## amorphous Si₃N₄ with surface densities of 4.3 NH₂ and 4.3 NH per nm², reaction NH2* + nPrCOOH → C4H7O2* + NH3 (nPrCOOH = butanoic acid), in-plane cell area 1.16 nm²
rev-vdW-DF2//r2SCAN+rVV10 results
remark: not checked against measurements; its edge-sharing tetrahedra may be unusually reactive; one patch of a glass that a learned potential made; the slab has a lower form
reaction energy to the adsorbed products, relative to the separated reactants: -0.86 eV
net reaction energy with reactants and products at infinite separation: -0.68 eV
E_des of the gaseous product: 0.18 eV

## amorphous In-Ga-Zn-O (In:Ga:Zn = 2:1:3), O atom (neighbours Zn at 1.95 Å (which has 3 O), Zn at 1.96 Å (4 O), In at 2.18 Å (4 O); 2.54 Å from the defect) at an O vacancy (charge +1; the missing O was bonded to 1 In and 2 Zn; nearest metals Zn at 1.5 Å, In at 2.0 Å, Zn at 2.6 Å, Zn at 3.3 Å and Zn at 3.4 Å)
LAK on r2SCAN geometries results
remark: not checked against measurements; a learned potential made the glass; it may ionize in a larger cell; this form is never the stable one in HSE06
contact hyperfine parameter for O-17: -118 MHz
principal ¹⁷O hyperfine coupling constant of smallest magnitude: -99.0 MHz
intermediate-magnitude ¹⁷O A-tensor principal component: -99.0 MHz
oxygen-17 principal hyperfine parameter A of largest magnitude: -155 MHz

## amorphous In-Ga-Zn-O (In:Ga:Zn = 5:1:6), O atom (bonded to 3 In and 1 Ga; to 2 In and 1 Ga without the defect; 3.07 Å from the defect) at an O vacancy holding one H (charge +1; as H on metal; the missing O was bonded to 1 In, 1 Ga and 1 Zn; nearest metals Zn at 1.8 Å, Ga at 2.0 Å, In at 2.7 Å, Zn at 3.3 Å and Zn at 3.4 Å)
HSE06 on r2SCAN geometries results
remark: such values missed their lab check; a learned potential made the glass
¹⁷O quadrupolar coupling constant C_Q: -4.24 MHz

## the gas-phase dissociative ionization e⁻ + BMe2Et → BMe2 + C2H5⁺ + 2 e⁻
PBE0-D3(BJ)//ωB97X-D3(BJ) results
remark: not checked against measurements
Eth (thermochemical, 0 K): 12.26 eV